Formula	System	Functional	Remark	Result
amorphous InGaZnO4 of low density (4.75 g/cm³)	O atom (neighbours Ga at 1.84 Å (which has 4 O), Ga at 1.96 Å (4 O), In at 2.08 Å (4 O)), defect-free, quenched sample 6, 1 eV broadening, energy scale calibrated to ZnO's measured peak	r²SCAN with a full core hole	not checked against measurements; a learned potential made the glass	O K-edge absorption intensity at the top of peak 1 of 3 (as a cross section) 1.11 Mb; absolute height of the 2nd of 3 peaks in the oxygen K-edge absorption spectrum 0.97 Mb; O K-edge XANES peak cross-section (peak 3 of 3) 0.58 Mb
amorphous gallium zinc oxide with an atomic Ga:Zn ratio of 5:1	O atom (neighbours Ga at 1.84 Å (which has 4 O), Ga at 1.93 Å (5 O), Zn at 1.97 Å (4 O)), quenched structure 4, no defects, broadening of 1 eV, energy axis shifted so the ZnO peak matches experiment	r²SCAN with a full core hole	not checked against measurements; a learned potential made the glass	O K-edge absorption intensity at the top of peak 1 of 5 (as a cross section) 1.15 Mb; absolute height of the 2nd of 5 peaks in the oxygen K-edge absorption spectrum 1.09 Mb; O K-edge XANES peak cross-section (peak 3 of 5) 0.91 Mb; O K-edge absorption cross section at the 4th of 5 peaks 0.56 Mb; O K-edge absorption cross section at the 5th of 5 peaks 0.40 Mb
amorphous In-Zn oxide (In:Zn = 1:2)	O atom (neighbours Zn at 1.95 Å (which has 4 O), Zn at 2.03 Å (4 O), In at 2.06 Å (6 O), Zn at 2.26 Å (5 O)), defect-free, quenched sample 7, 1 eV broadening, energy scale calibrated to ZnO's measured peak	r²SCAN with a full core hole	not checked against measurements; a learned potential made the glass	O K-edge absorption intensity at the top of peak 1 of 3 (as a cross section) 0.95 Mb; absolute height of the 2nd of 3 peaks in the oxygen K-edge absorption spectrum 0.62 Mb; O K-edge XANES peak cross-section (peak 3 of 3) 0.41 Mb
amorphous indium gallium oxide with an atomic In:Ga ratio of 1:5	O atom (neighbours Ga at 1.77 Å (which has 4 O), Ga at 1.80 Å (4 O); 2.2 Å from the defect) at an O vacancy (charge +2; the missing O was bonded to 1 In and 2 Ga; nearest metals Ga at 2.0 Å, In at 2.4 Å, Ga at 2.5 Å, Ga at 3.4 Å and Ga at 3.7 Å), broadened by 1 eV, energy scale aligned to the experimental peak of ZnO	r²SCAN with a full core hole	not checked against measurements; a learned potential made the glass; the structure isn't a minimum in HSE06; includes a lasting rearrangement of the glass	O K-edge absorption intensity at the top of peak 1 of 4 (as a cross section) 0.98 Mb; absolute height of the 2nd of 4 peaks in the oxygen K-edge absorption spectrum 0.78 Mb; O K-edge XANES peak cross-section (peak 3 of 4) 0.56 Mb; O K-edge absorption cross section at the 4th of 4 peaks 0.45 Mb
a-In–Ga–Zn–O with cation ratio In:Ga:Zn = 3:2:1	O atom (neighbours Ga at 1.83 Å (which has 4 O), In at 2.05 Å (5 O), In at 2.14 Å (6 O)), quenched structure 1, no defects, broadening of 1 eV, energy axis shifted so the ZnO peak matches experiment	LAK with a full core hole on r²SCAN geometries	not checked against measurements; a learned potential made the glass	O K-edge absorption intensity at the top of peak 1 of 3 (as a cross section) 0.86 Mb; absolute height of the 2nd of 3 peaks in the oxygen K-edge absorption spectrum 1.29 Mb; O K-edge XANES peak cross-section (peak 3 of 3) 0.44 Mb
amorphous gallium zinc oxide with an atomic Ga:Zn ratio of 1:5	O atom (neighbours Zn at 1.91 Å (which has 4 O), Zn at 1.97 Å (4 O), Zn at 1.99 Å (4 O), Zn at 2.05 Å (5 O)), quenched structure 1, no defects, broadening of 1 eV, energy axis shifted so the ZnO peak matches experiment	LAK with a full core hole on r²SCAN geometries	not checked against measurements; a learned potential made the glass	O K-edge absorption intensity at the top of peak 1 of 2 (as a cross section) 0.84 Mb; absolute height of the 2nd of 2 peaks in the oxygen K-edge absorption spectrum 1.19 Mb
a-In–Ga–Zn–O with cation ratio In:Ga:Zn = 2:1:3	O atom (neighbours Ga at 1.82 Å (which has 5 O), In at 2.09 Å (5 O), In at 2.17 Å (5 O)), quenched structure 2, no defects, broadening of 1 eV, energy axis shifted so the ZnO peak matches experiment	r²SCAN with half a core hole	not checked against measurements; a learned potential made the glass	O K-edge absorption intensity at the top of peak 1 of 3 (as a cross section) 0.84 Mb; absolute height of the 2nd of 3 peaks in the oxygen K-edge absorption spectrum 0.95 Mb; O K-edge XANES peak cross-section (peak 3 of 3) 0.74 Mb